First-principles data

At the PW91 level, zinc-blende AlP (space group F-43m) (+0.75% shear strain between [110] and [001]) shows a hole conductivity effective mass (directional harmonic mean) of 0.345 m₀, an E_strain of 0.224 meV per atom and a shearing stress of 0.458 GPa.

At the SCAN level, tungsten triselenide (WSe₃) (space group P4̄2₁m, #113) shows a hole conductivity effective mass (directional harmonic mean) of 1.017 m₀.

At the r²SCAN level, Sr2HfSnO6 (space group P4/mmm) (at 2 GPa) (remark: doubtful) shows a hole conductivity effective mass (directional harmonic mean) of 1.335 m₀.

At the GGA-PBE level, Ba3ZrSn2O9 (space group Cmmm) (-2.25% biaxial strain in the (001) plane) (remark: doubtful) shows a hole conductivity effective mass (directional harmonic mean) of 1.100 m₀ and an E_strain of 15.36 meV per atom.